Calculated properties

Crystal	Symmetry	System	Method	Remark	Result
BaSrLa2F10	I4/mmm	-	DFT-PBEsol	doubtful: the cell and its end members may not have kept one structure	mixing energy relative to BaLaF5 and SrLaF5 in the P4/mmm structure 2.747 meV atom⁻¹
BaY3Ru	P63/mmc, no. 194	neutral yttrium vacancy defect, relative to the pure elements, supercell of 30 atoms	PET-OMat-S (machine-learned potential)	-	E_form 1.99 eV
Zr2TiS6	-	neutral zirconium vacancy defect in a sheet, 27 atoms per supercell	HISS	doubtful	IP 7.47 eV
Zn2GeTe4	I-42m	(101) surface, 5.3 Å film	DFT-PBEsol	-	electron affinity 3.97 eV